[HSE06+D3] Hf₃TiSe₈ (space group #10), two-dimensional structure, 1 layer: CBM depth below vacuum = 5.1 eV
[LDA] trigonal Na3InCl6 (space group P-31c), (0001) surface, 18.5 Å film: CBM depth below vacuum = 4.8 eV
[r2SCAN] BaSrZnP₂ (space group #36), (100)-oriented surface, 4.2 Å film: CBM depth below vacuum = 1.2 eV
[HSEsol] Li₂Ba₂ThS₅ (space group #12), (010)-oriented surface, 8.4 Å film: CBM depth below vacuum = 2.3 eV
[PBEsol] NiTi₂O₅ (space group #63), (001)-oriented surface, 9.8 Å film: CBM depth below vacuum = 4.1 eV
[PBEsol] InGaTe₃ (space group #5), (100)-oriented surface, 6.4 Å film: CBM depth below vacuum = 4.7 eV
[HSE06] In₂Ga₂N₃As (space group #156), (112̄0)-oriented surface, 8.9 Å film: CBM depth below vacuum = 4.4 eV
[HSEsol] BaZnOS (space group #29), (100)-oriented surface, 15.6 Å film: CBM depth below vacuum = 1.9 eV
[TM] Sn₅Ge₃O₈ (space group #25), two-dimensional structure, 2 layers (remark: doubtful): CBM depth below vacuum = 4.0 eV
[HSEsol+SOC] CsPbTlBr₆ (space group #149), (112̄0)-oriented surface, 15.1 Å film: CBM depth below vacuum = 5.0 eV
[HSE06] CsRb₄Br₅ (space group #139), (001)-oriented surface, 17.3 Å film: CBM depth below vacuum = 1.3 eV
[HSE06] Rb2PdCl3I (space group Amm2), (110) surface, 6.2 Å film: CBM depth below vacuum = 3.4 eV
[HSE06] BaTiV₂O₈ (space group #12), (110)-oriented surface, 4.7 Å film: CBM depth below vacuum = 4.5 eV
[r2SCAN+D3(BJ)+SOC] Ta₃TeI₇ (space group #186), two-dimensional structure, 2 layers (remark: doubtful): CBM depth below vacuum = 5.1 eV
[PBEsol+D3(BJ)] LiBiF₄ (space group #88), (101)-oriented surface, 14.3 Å film: CBM depth below vacuum = 2.1 eV
[r2SCAN] C₃NH₅Br, two-dimensional structure: CBM depth below vacuum = 2.9 eV
[LDA] GaAl₃As₂Sb₂ (space group #156), (112̄0)-oriented surface, 4.2 Å film: CBM depth below vacuum = 3.8 eV
[r2SCAN] Cs2YbCl4 (space group I4/mmm), (100) surface, 5.3 Å film: CBM depth below vacuum = 0.9 eV
[TM] Ra₂SrPo₃ (space group #164), (101̄0)-oriented surface, 17.4 Å film: CBM depth below vacuum = 3.4 eV
[HSE06] Hg₃S₂Te (space group #9), (010)-oriented surface, 6.5 Å film: CBM depth below vacuum = 4.1 eV
[sX-LDA] Pb₄SSeTe₂ (space group #8), (010)-oriented surface, 8.8 Å film: CBM depth below vacuum = 3.9 eV
[HISS] ZrSSe (space group #10), two-dimensional structure, 3 layers: CBM depth below vacuum = 5.3 eV
[HSE06] SnSSe, two-dimensional structure: CBM depth below vacuum = 5.0 eV
[HSE06] SrYAgSSe₂ (space group #63), (110)-oriented surface, 7.8 Å film: CBM depth below vacuum = 2.8 eV
[HSE12s] Ba₂MgAs₂ (space group #36), (100)-oriented surface, 4.5 Å film: CBM depth below vacuum = 1.4 eV
[r2SCAN] BiSb3Te6 (space group P21/m), (010) surface, 6.4 Å film: CBM depth below vacuum = 4.2 eV
[HSE06] In5N2As2Sb (space group Cm), (010) surface, 8.0 Å film: CBM depth below vacuum = 4.1 eV
[AM05] BiVO₄ (space group #5), (100)-oriented surface, 9.5 Å film: CBM depth below vacuum = 4.6 eV
[HISS] MnFe₂F₈ (space group #121), (101)-oriented surface, 8.7 Å film (remark: not the ground state; doubtful: this k-mesh is coarse for a metal): CBM depth below vacuum = 6.5 eV
[r2SCAN] ScBiO3 (space group P21/c), (001) surface, 3.8 Å film: CBM depth below vacuum = 1.8 eV
[LDA] Ag2SnSe3 (space group Fdd2), (010) surface, 19.2 Å film: CBM depth below vacuum = 5.2 eV
[r2SCAN] Mg₂ZnTe₃ (space group #9), (010)-oriented surface, 13.4 Å film: CBM depth below vacuum = 3.2 eV